First-principles data

Formula  Symmetry  Theory  D_calc [g cm⁻³]  Energy relative to competing phases [meV atom⁻¹]  N(E_F) [per eV per atom]
NdCrO4  I41/amd  GGA-PBE  4.91  -45  0.84